First-principles data

## the reaction Al(CH3)2ClF* + RuF4* → Ru(CH3)F4* + Al(CH3)ClF* on Al-terminated RuAl(100)
harmonic transition-state theory on r²SCAN+rVV10//rev-vdW-DF2 results
remark: the same calculation in rev-vdW-DF2 missed its lab check on barriers; the barrier may be too low, as DFT didn't follow the whole path
200 °C forward rate constant per site at unit coverages, log10(k/s⁻¹): 2.0
300 °C forward rate constant per site at unit coverages, log10(k/s⁻¹): 3.5
400 °C forward rate constant per site at unit coverages, log10(k/s⁻¹): 4.6
log10 of the reverse rate constant in s⁻¹ at 300 °C, per site at unit coverages: 6.0